Simulation summary

MoSi2 (molybdenum disilicide), step edge parallel to [1-10] between (110) terraces, C11b structure, unreconstructed single-layer step from the (3 3 -2) vicinal with 11.7 Å terraces, PBEsol lowest-energy edge termination at midway chemical potentials, least-coordinated atom Si (5 neighbours), 1 extra Si per period relative to the crystal and its terraces, for the Si atom with 5 neighbours within 3.13 Å | PBEsol | outward relaxation perpendicular to the vicinal surface relative to the bulk-terminated position -0.20 Å | average change from bulk in the lengths of bonds to neighboring atoms -1.9 %